We ran DFT-PBEsol on Pd3Pt3Si2 in Pmmm (on the lattice of Pd3Ni3Si2) and found that its calculated band gap Eg is 0.00 eV. We ran optB88-vdW on PbSnI4 in R-3m (+0.5% biaxial strain in the (0001) plane) and found that its hole effective mass (harmonic mean over directions) is 0.860 m₀, its E_strain is 0.176 meV per atom and its average in-plane stress (tensile positive) is 0.130 GPa. We ran DFT-PBE on Co2Cu3 in R-3m (-0.5% biaxial strain in the (0001) plane) and found that its atomic volume is 11.5 Å^3/atom. When wurtzite SiC is calculated with SCAN, the calculated smallest valence-to-conduction band gap at the same k-point is 4.472 eV. Experiment gives SiC (cubic, F-43m) a smallest direct gap of 6.0 eV (300 K). We ran DFT (LDA) on ordered Al0.75In0.25N in Pm-3m, cubic (at 9 GPa) (remark: doubtful) and found that its hole effective mass (harmonic mean over directions) is 0.403 m₀. We ran DFT-PBEsol on Al3 Ta1 Ti2 in Pmmm, orthorhombic (+3% (100) biaxial strain) and found that its atomic volume is 16.7 Å^3/atom. When F3 Lu1 in P-3c1, trigonal (+1.2% uniaxial deformation along [0001]) is calculated with HSE06@PBE, the calculated band gap Eg is 10.74 eV. We ran DFT-PBE on Ba1 La1 Mg4 in F-43m, cubic and found that its D(E) averaged from about 0.2 eV below to about 0.2 eV above EF is 0.908 states/eV per atom. We ran rev-vdW-DF2 on Mo1 Re1 S4 in P-6m2, hexagonal and found that its heat of formation is -0.71 eV per atom. We ran DFT-r2SCAN on a two-dimensional (2D) nanosheet of ordered In0.5Ga0.5S0.5Se0.5 (+4.8% in-plane uniaxial strain perpendicular to the shortest lattice vector, other dimensions fixed) and found that its calculated band gap Eg is 1.48 eV. We ran DFT-r2SCAN on NbW3Mo2 in Amm2 (+2.25% uniaxial strain along [010], other dimensions held) and found that its calculated band gap Eg is 0.00 eV. We ran PET-MAD-S 1.6 (machine-learned potential) on HgGeBi2 in P3m1 (remark: without LO-TO splitting) and found that its highest Γ-point phonon frequency is 196 cm⁻¹. We ran PET-OMAD-S (machine-learned potential) on Al7 As3 P4 in R3m, rhombohedral (R3m-type order, 14% pairs of dissimilar atoms) and found that its relative energy taking the R3m atomic ordering with 43% unlike-species pairs as zero is 0.244 meV per atom. We ran DFT-PBEsol on In3 Na1 in Pm-3m, cubic (remark: doubtful) and found that its D(E) averaged from about 0.2 eV below to about 0.2 eV above EF is 0.499 states/eV per atom and its Fermi velocity averaged over the Fermi surface is 10.06 10⁵ m/s. When hexagonal BN (-3% (0001) biaxial strain) is calculated with rev-vdW-DF2, the ε⊥ (normal to the (0001) plane) is -0.566 %. We ran DFT-PBEsol on In1 Pt1 in Pm-3m, cubic (using the InRh cell parameters) and found that its bulk modulus K is 235 GPa. When Cu1 O3 Ta1 in R-3c, rhombohedral is calculated with mBJ (remark: doubtful), the hole effective mass (harmonic mean over directions) is 2.255 m₀. When Al1 As3 Ga2 in Imm2, orthorhombic is calculated with GW (G₀W₀@PBE), the calculated band gap Eg is 1.48 eV. When ordered HfSn0.5Ge0.5O4 in P2/m, monoclinic is calculated with SevenNet-0 (machine-learned potential), the bulk modulus K is 191 GPa. When a two-dimensional (2D) nanosheet of Br1 O1 V1 is calculated with r2SCAN+rVV10, the magnetic moment is 0.67 μB per atom. We ran DFT-PBE on Co1 Ni2 Ru1 Si8 in R-3m, rhombohedral (+3.6% (11-20) biaxial strain) and found that its c lattice constant is 39.69 Å, its ρ is 4.934 g/cm3, its avg. NN distance rNN is 2.367 Å, its shortest center-to-vertex distance in the Si coordination polyhedron is 2.337 Å, its longest Si bond length in the first coordination shell is 3.193 Å and its ε⊥ (normal to the (11-20) plane) is -3.850 %. We ran PBE+D3(BJ) on In3NSb2 in Immm (at 3 GPa) and found that its D(E) averaged from about 0.2 eV below to about 0.2 eV above EF is 0.324 states/eV per atom. We ran PET-OMAD-S (machine-learned potential) on tetragonal ZrO2 (+0.75% (110) biaxial strain) and found that its E_strain is 1.554 meV per atom and its average in-plane stress (tensile positive) is 2.899 GPa. We ran DFT-HSE06 on Au6CdZrSe6 in R3 (+1.5% biaxial strain in the (0001) plane, other dimensions held) and found that its calculated smallest valence-to-conduction band gap at the same k-point is 1.404 eV. When Fe5Co2Pd2Ni in Amm2 is calculated with SevenNet-0 (machine-learned potential), the atomic volume is 12.5 Å^3/atom. We ran DFT-PBE on calcite-type FeCO3 and found that its D(E) averaged from about 0.2 eV below to about 0.2 eV above EF is 0.883 states/eV per atom, its spin polarization near EF is -100 % and its maximum spin magnetic moment on a single atom is 3.515 μ_B. In experiments on it, the ordered moment is 5 μB (calcite type, for Fe, neutron diffraction). We ran DFT-PBE on Ho4Mn3Sb2Bi6 in P-4m2 and found that its atomic volume is 26.5 Å^3/atom. We ran PET-OMat-S (machine-learned potential) on ordered Sn0.75Si0.25Se2 in P-3m1, trigonal (remark: doubtful: it includes the strain energy of another functional's geometry) and found that its heat of formation is -0.28 eV per atom. When Pb1 Te2 Zn1 in R-3m, rhombohedral (using the PbCdTe2 cell parameters) is calculated with DFT-PBEsol (remark: doubtful), the D(E) averaged from about 0.2 eV below to about 0.2 eV above EF is 0.179 states/eV per atom. We ran revTPSS on ordered PbS0.5Se0.5 in P4/mmm, tetragonal and found that its heat of formation is -0.54 eV per atom. When ordered Sn0.5Ge0.5O in I4mm, tetragonal is calculated with rev-vdW-DF2, the atomic volume is 16.2 Å^3/atom. When ordered In0.4Al0.6P0.4As0.6 in R3m, rhombohedral is calculated with RPBE, the me* is 0.08 m₀.